DFT results

DFT-PBEsol predicts that the ScYN2(110) surface in P4/mmm (9.4 Å thick layer) has a surface energy of 1.0 J/m².
DFT (r2SCAN) predicts that the Hg2Rb(100) surface in Imma (10.6 Å thick layer) (remark: doubtful: it includes the strain energy of another functional's geometry) has a surface energy of 0.3 J/m².
DFT-PBEsol predicts that Mn substituting for Ti in TiPd2Zn in P4/mmm (25% Mn) has a density of states within about 0.4 eV of the Fermi level of 0.682 states/eV per atom, a spin polarisation near the Fermi level of -2.36 %, a net spin moment of the cell of 4.482 μB and a largest spin moment on one atom of 3.876 μB.
DFT-PBEsol predicts that Y4TaSbNb2O16 in C2 has a formation energy of -3.1 eV per atom.
LAK gives a neutral missing C atom (next to 2 Hf and 4 Zr) in ordered Hf0.5Zr0.5C in Pmmn (supercell size: 32 atoms, reference: pure elements) (remark: doubtful: it includes the strain energy of another functional's geometry) a formation energy of 1.3 eV.
PBE+D3 predicts that LaNaOSe in R3m has a calculated smallest direct gap of 2.139 eV.
PBEsol+D3(BJ) gives a neutral missing Te atom in CdTe (cadmium telluride) in P3m1 (in the cadmium-rich limit, using a cell of 36 atoms) (remark: doubtful: it includes the strain energy of another functional's geometry) a formation energy of 2.3 eV.
DFT (r2SCAN) gives a Hf-on-Ta substitution in TaAl3 (tantalum trialuminide) in Cmmm (site fraction 1/9) a density of states within about 0.4 eV of the Fermi level of 0.445 states/eV per atom.